| compound | symmetry | case | method | remark | result |
|---|---|---|---|---|---|
| Cu<sub>2</sub>O(100) slab with 5.6 bridge-bonded OH per nm² (native Cu oxide model) | - | reaction Ru(tmm)(CO)3 → Ru(tmm)(CO)2* + CO (Ru(tmm)(CO)3 = tricarbonyl(trimethylenemethane)ruthenium) at a full inhibitor layer of acetylacetone (enol) (bound by Hacac + OH* → C5H7O2* + H2O; 2.8 per nm²), 1.43 nm² cell | r2SCAN+rVV10 | not checked against measurements | reaction energy to the adsorbed products, relative to the separated reactants 2.24 eV; net reaction energy with reactants and products at infinite separation 2.25 eV |
| an extra K atom in hydrogenated amorphous silicon carbonitride (SiCN:H) with 21% H | - | charge +1, mean over cells | PBEsol on r2SCAN geometries | not checked against measurements; the glass is a bond-switching model; the guest binds to a flaw of the glass in some cells; a lower path may be missing | activation barrier for moving 10 Å from the ground-state site 2.46 eV |
| initially clean Mo(110) after adsorption of 14.3 S atoms per nm² | - | 0.84 nm² cell | r2SCAN+rVV10 | a rebuilt layer, which a real surface needn't reach | initial mean Bader charge on lifted surface Mo with 4 bonds to added S -0.07 e; mean Bader charge on the modified surface, lifted Mo bonded to 4 added S 1.44 e |
| α-cristobalite SiO2(101) with 4.9 single silanols per nm² | - | band of the bend of OH bonded to Hf (2 modes per cell) at the reacting site after the step Hf-O-H* + SiH3(NiPr2) → Hf-O-SiH3* + HNiPr2 (earlier: HfCl4 binds at O-H and loses Cl as HCl, then H2O replaces the grafted group's Cl with OH, releasing HCl (three times)), 1.6 nm² cell | r2SCAN+rVV10 | the product may have lower forms; less sure, as it couples to atoms that were held | relative weight of the specified vibration in the band 63 % |
| amorphous mixed oxide of indium, gallium and zinc in the atomic proportions 3:1:2 | - | Zn atom (bonded to 4 O; 3.64 Å from the defect) at interstitial H (charge -1; as H on metal; nearest metals In at 1.7 Å, Ga at 1.9 Å, Zn at 2.9 Å, Ga at 3.0 Å and Ga at 3.2 Å) | HSE06 on r2SCAN geometries | such values missed their lab check; a learned potential made the glass; usually not the lowest form at this charge | ⁶⁷Zn quadrupolar coupling constant C_Q 17.3 MHz |
| bond scission of adsorbed CH<sub>3</sub>CHNHCH<sub>3</sub> that gives CH<sub>3</sub>CNHCH<sub>3</sub>* and H* on iridium (111) | - | - | rev-vdW-DF2 | - | TS C···H distance (bond cleavage) 1.45 Å; modulus of the imaginary harmonic frequency of the transition structure on a rigid slab 608 cm⁻¹; net Bader charge of the adsorbate at the transition state 0.03 e; zero-point vibrational energy correction to the forward reaction barrier -0.16 eV |
| glassy Zr<sub>2</sub>Al<sub>2</sub>O<sub>7</sub> | - | reaction Al-O + NH3 → Al-NH2 + H-O of one molecule with one Al-O bond, at one 1.96 Å bond picked as typical, with the attacked Al bonded to 5 O, and the leaving O to 1 Al and 2 Zr at angles of 102° and 139° to the bond | rev-vdW-DF2 on r2SCAN+rVV10 geometries | barely checked against measurements; a learned potential made the glass; other bonds change too; probably about 0.2 eV too low, to judge by coupled cluster on molecules; the search is unsure in glasses with a metal; the attacked bond doesn't fully break | E<sub>TS</sub> (vs. free gas + empty glass) 2.61 eV; E<sub>a</sub> (from the molecule's lowest state next to the bond) 1.29 eV |
| β-Ga<sub>2</sub>O<sub>3</sub> | - | V<sub>O</sub>–V<sub>O</sub> pair, on the O site with 3 Ga neighbours at a mean 1.87 Å and the O site with 3 Ga neighbours at a mean 1.87 Å, net spin 1 μB at charge +1 and 0 μB at charge 0, in a metastable form at charge +1 | DFT-r2SCAN | one charge is never the lowest (negative U); this method missed its lab check | (0/+) thermodynamic transition level above the valence band edge 1.07 eV; (0/+) thermodynamic transition level below the conduction band edge 1.95 eV |
| wurtzite GaN | P63mc | F on N's site, net spin 1 μB at charge +1 and 0 μB at charge 0 | HISS | one charge is never the lowest (negative U); such values missed their lab check | vertical electron photoionization energy of the defect in charge state 0 2.49 eV; vertical transition energy for radiative hole capture, initial charge state 0 1.57 eV |
| P(NH<sub>2</sub>)<sub>2</sub>⁻ formation through loss of neutral NH<sub>2</sub> in DEA to gaseous P(NH<sub>2</sub>)<sub>3</sub> | - | - | ωB97M-V//ωB97X-D3(BJ) | not checked against measurements | thermochemical reaction threshold ΔE(0 K) 3.22 eV |
| Rh | Fm-3m, #225 | Sn on Rh's site at the intrinsic stacking fault on (111) | DFT-r2SCAN | - | QTAIM charge of Sn in the site adjacent to the fault plane 0.90 e; distance between tin and its closest atom, for Sn on the site nearest the fault plane 2.728 Å; net atomic charge of Sn from Bader analysis, far from the fault 0.90 e; shortest bond length of Sn in the bulk-like region away from the fault 2.724 Å; defect relaxation volume away from the fault, in the bulk-like region 5.4 Å^3 |
| zinc blende ZnO with uncompensated vacancies on 2.08% of the O sites | - | stress-free, Zn48O47 cell | r2SCAN+rVV10 | not checked against measurements | E − E<sub>wz</sub> 15.6 meV per formula unit |
| macedonite (PbTiO<sub>3</sub>) | - | Ta<sub>i</sub> | r2SCAN with HSE06 band edges | a lower state may be missing; spin-orbit coupling matters here, and is left out; less sure for a partly filled d or f shell; the host's gap is unsure; the guest may have taken a host atom's site | (2+/4+) thermodynamic transition level above the valence band edge 2.48 eV; (2+/4+) thermodynamic transition level below the conduction band edge 0.57 eV |
| cubic YSn<sub>3</sub> | - | - | RPBE + Boltzmann transport with electron-phonon scattering | the same calculation in r2SCAN missed its lab check; the phonons aren't converged | resistivity due to electron-phonon scattering at 295 K 26.1 micro-ohm cm; carrier mean free path of the electrons at 295 K, as the ρλ product over the electron-phonon resistivity 3.69 nm |
| La2Ir3Ge5 | Ibam | r2SCAN structure, axes c < a < b | r2SCAN + SOC | - | ballistic conductance per unit area across the (111) plane 0.185 ×10¹⁵ S/m² |
| 4H-SiC(0001), with one H on each top Si atom, after replacing 12.2 H per nm² by F | - | reaction H(surface) + HF(g) → F(surface) + H2(g), 0.98 nm² cell | HSE06//r2SCAN+rVV10 | r2SCAN+rVV10 missed its lab check on metals; a rebuilt layer, which a real surface needn't reach; on the hexagonally stacked one of this polytype's two terraces | mean differential reaction energy over the range from zero to this coverage -1.11 eV; mean reaction energy between 9.2 nm⁻² and this coverage -1.04 eV |
| N_O defect in a-In-Ga-Zn-O with a cation ratio of In:Ga:Zn = 1:2:1 | - | at an O site originally bonded to Zn at 1.99 Å, In at 2.16 Å, Ga at 2.18 Å, In at 2.23 Å | HISS | a learned potential made the glass; not checked against measurements, and a related check on crystals missed; one site in one model | reaction energy for filling the oxygen vacancy with ½N<sub>2</sub> (charge state 0 → -1, Fermi level at the CBM, negative if favorable) -0.12 eV; reaction energy for filling the oxygen vacancy with ½N<sub>2</sub> (charge state +2 → -1, Fermi level at the CBM, negative if favorable) -1.45 eV |
| hydroxylated α-Al2O3(0001), with 15.3 bridging OH per nm² | - | reaction Ru(dmbd)(CO)3 → Ru(dmbd)(CO)2* + CO (neutral ligand's displacement; dmbd = 2,3-dimethylbutadiene), 1.37 nm² cell | RPBE//r2SCAN+rVV10 | not checked against measurements | energy barrier measured from the adsorbed state 1.81 eV; saddle-point energy relative to the separated reactants 2.09 eV; reverse barrier height with respect to the products in their adsorbed state 0.26 eV; energetic span δE, max(E<sub>j</sub> − E<sub>i</sub>) with state j after state i, desorption included 2.09 eV |
| the aqueous cleavage of the Si-N bond of Si(NH2)(OH)2-NH2 (a cluster model of silicon nitride) by water | - | 3 further explicit waters, in pure water, associative path | ωB97M-V/SMD//B3LYP-D4 | this method missed its lab check; ωB97M-V's Si-N barriers are far below those from measured etch rates | Gibbs free energy of activation ΔG‡ at 25 °C for the greatest climb from the reactants or any previously reached minimum 56.9 kJ mol⁻¹; log10 of the Eyring rate constant per bond (s⁻¹) in pure water at 25 °C 2.8 |
| gaseous [TaF5]2 | - | name: tantalum pentafluoride dimer | binary-encounter-Bethe (BEB) theory on Hartree-Fock orbitals with an ωB97M-V threshold | not checked against measurements; its ionization threshold is unsure; Hartree-Fock's electronic state may differ from DFT's | electron-impact total ionization cross section (TICS) at 500 eV 9.69 Å²; electron-impact total ionization cross section (TICS) at 1000 eV 6.26 Å² |
| hydroxylated m-HfO<sub>2</sub>(-111) with terminal and bridging OH coverages of 2.3 and 2.3 nm⁻² | - | surface Hf atom (bonded to 6 O, and to Cl of the adsorbate; 1.6 Å below the adsorbate-free surface's top heavy atom; one of 3 alike) beside reacted SiCl4 (split into Cl3Si (on Hf and O) and Cl (on Hf)), coverage 0.76 per nm² | r2SCAN ΔSCF on r2SCAN+rVV10 geometries | its lab check passed, but had no case like this; its calibration, in a metal, may not carry over; other products may be lower; less sure for a transition metal in a compound | Hf 4f7/2 XPS peak position on a binding-energy scale zeroed at the adsorbate-free surface's vacuum level and calibrated with one measured line 21.66 eV |
| magnesium- and hafnium-codoped wurtzite Al<sub>0.67</sub>Sc<sub>0.33</sub>N, with 8.33% and 8.33% of cation sites occupied, respectively | - | stress-free, one quasi-random Al24Sc16Hf4Mg4N48 cell, single domain | r2SCAN+rVV10 | this method missed its lab check | piezoelectric coefficient d<sub>33</sub> 72.6 pm/V; piezoelectric coefficient d<sub>31</sub> -24.5 pm/V; piezoelectric coefficient d<sub>15</sub> -1.6 pm/V; film piezoelectric modulus d33,f under substrate clamping, along c 24.58 pm/V |
| gas-phase electron-impact dissociative ionization Si(NiPr<sub>2</sub>) + e⁻ → NiPr<sub>2</sub>⁺ (rearranged) + Si + 2e⁻ | - | - | PBE0-D3(BJ)//ωB97X-D3(BJ) | not checked against measurements | thermochemical reaction threshold ΔE(0 K) 8.98 eV |
| S-on-Mo substitutional defect in suspended monolayer 2H-MoS<sub>2</sub> subjected to 4% equibiaxial tension | - | - | DFT-HSE06 | not checked against measurements | formation energy when neutral (from α-S and bcc Mo) 5.99 eV; energy of formation when neutral, molybdenum-rich environment 7.38 eV; energy of formation when neutral, sulfur-rich environment 3.22 eV |
| neutral Tc atom interacting with a neutral Ir atom in vacuum | - | lowest electronic state found, head-on collision, by centre-of-mass energy | scalar-relativistic MP2 | not checked against measurements; lacks spin-orbit coupling, which matters here; less sure, as one determinant describes the pair poorly; far from CCSD(T), as second order isn't enough | r<sub>min</sub>(E = 1 eV) 1.663 Å; r<sub>min</sub>(E = 3 eV) 1.629 Å |
| wurtzite AlN | - | N<sub>i</sub>–N<sub>i</sub> pair, charge -2 | DFT-r2SCAN | such values missed their lab check | initial-state N 1s core-level binding-energy shift relative to the perfect crystal, averaged over 2 atoms 3.8 Å from the defect center -1.21 eV; ΔE<sub>B</sub>(N 1s) w.r.t. perfect bulk (initial-state approx., 1 atom, 4.0 Å from defect center) -1.29 eV; ΔE<sub>B</sub>(N 1s) w.r.t. perfect bulk (initial-state approx., 1 atom, 4.1 Å from defect center) -1.25 eV |
| the reaction Ni(tmeda)Cl2* + SiI3* → Ni(tmeda)Cl* + SiClI3* on Ni-terminated δ-Ni2Si(100) (axes b < a < c) | - | tmeda: tetramethylethylenediamine | rev-vdW-DF2 | this method puts whole depositions too far uphill | ΔE<sub>rxn</sub> (species adsorbed separately) 0.10 eV |
| zinc-blende SiGe | F-43m, #216 | F<sub>i</sub>, an ordered alloy, charge 0, spin 1/2, about Cs symmetry, nucleus: Ge with 4 Si at 2.38 to 2.41 Å, 3.27 Å from the atom with the most spin, mean of 2 alike | r2SCAN on HSE06 geometries | this charge is never the stable one | Voronoi spin population of the atom 0.013 electrons |
| [P(OH)<sub>4</sub>]+ (solvent: water) | - | tetrahedral, singlet | ωB97M-V/SMD//B3LYP-D4 with no outer waters | - | HOMO eigenvalue -13.309 eV; lowest virtual orbital energy ε<sub>L</sub> (possibly a diffuse state) 0.547 eV; ΔG<sub>solv</sub> (implicit solvent) -306.8 kJ mol⁻¹; dipole moment (origin at the center of mass) 0.03 D |
| Zr<sub>2</sub>SbP | P6<sub>3</sub>/mmc, #194 | r2SCAN structure | LAK + Boltzmann transport with a constant mean free path | not checked against measurements | three-axis-averaged transverse orbital Δρ/ρ(0) at Bℓ = 100 T nm (ℓ the mean free path) 4.4 %; three-axis-averaged transverse orbital Δρ/ρ(0) at Bℓ = 1000 T nm (ℓ the mean free path) 110 %; longitudinal orbital MR (three-axis average, field × mean free path = 100 T nm) 2.6 %; longitudinal orbital MR (three-axis average, field × mean free path = 1000 T nm) 33 % |
| rock-salt MgO | - | P<sub>i</sub>, charge +3 | DFT-HSE06 | - | minimum principal value of the onsite force-constant tensor Φ<sub>ii</sub> of the phosphorus atom 39.2 eV/Å²; middle eigenvalue of the on-site force-constant matrix of P 39.2 eV/Å²; P self-force constant along the stiffest principal axis 51.6 eV/Å² |
| the gas-phase dissociative ionization e⁻ + ZrFCl2 → ZrFCl⁺ + Cl + 2 e⁻ | - | - | ωB97M-V//ωB97X-D3(BJ) | not checked against measurements | thermochemical reaction threshold ΔE(0 K) 12.50 eV |